A neutral vanadium vacancy (6-fold site) in V3C2Si (space group P63/mmc) (48-atom cell) was studied in DFT (LDA), where its density of states within about 0.4 eV of the Fermi level equals 0.647 states/eV per atom. Within MS1, Ta2TiSiC4 (space group P3m1) is found to have a density of states within about 0.4 eV of the Fermi level of 0.369 states/eV per atom. Ba2LaAu intermetallic (space group P4mm) was studied in vdW-DF3-opt1, where its density of states within about 0.4 eV of the Fermi level equals 1.309 states/eV per atom. Within DFT-PBEsol, ordered RuGe0.125Si0.875 (space group P4/mmm) is found to have a density of states within about 0.4 eV of the Fermi level of 0.171 states/eV per atom, a shear modulus (Hill average) of 110.4 GPa, a Young's modulus (Hill average) of 291.4 GPa, an elastic constant C11 of 408.0 GPa, an elastic constant C12 of 253.1 GPa and an elastic constant C13 of 149.4 GPa. Within vdW-DF2, Hf2Ge (space group I4/mcm) is found to have a density of states within about 0.4 eV of the Fermi level of 0.448 states/eV per atom. HfZrIr4Zn2 (space group P4/mmm) was studied in DFT (LDA) (remark: doubtful), where its density of states within about 0.4 eV of the Fermi level equals 0.217 states/eV per atom. Ta6InSn (space group Pm-3) was studied in DFT-r2SCAN, where its density of states within about 0.4 eV of the Fermi level equals 1.071 states/eV per atom. Within OFR2, a Mo atom occupying a vanadium lattice site (next to 6 N) in Zr4V2C3N3 (space group P3m1) (1 in 6) is found to have a density of states within about 0.4 eV of the Fermi level of 0.367 states/eV per atom, a spin polarisation near the Fermi level of 26.17 %, a net spin moment of the cell of 2.802 μB and a largest spin moment on one atom of 1.653 μB. Within r2SCAN+D3(BJ)-ATM, NbCuSn intermetallic (space group Pnma) is found to have a density of states within about 0.4 eV of the Fermi level of 0.283 states/eV per atom. Al substituting for Fe (site 6 of 6) in Fe11Co (space group P-6m2) (2.27% Al) was studied in DFT-r2SCAN, where its density of states within about 0.4 eV of the Fermi level equals 0.990 states/eV per atom, its spin polarisation near the Fermi level equals -73.81 %, its net spin moment of the cell equals 127.3 μB and its largest spin moment on one atom equals 2.924 μB. V2CrGaO6 (vanadium chromium gallium oxide) (space group R3) was studied in DFT-PBEsol, where its density of states within about 0.4 eV of the Fermi level equals 0.452 states/eV per atom, its spin polarisation near the Fermi level equals 98.67 % and its largest spin moment on one atom equals 2.126 μB. Within rVV10, a neutral Se vacancy (site 4 of 4) in NbWMo2Se8 (space group Imm2) (24-atom cell) (remark: doubtful: the average over energy may be far from the value at the Fermi level itself, and can even change the other way) is found to have a density of states within about 0.4 eV of the Fermi level of 0.208 states/eV per atom.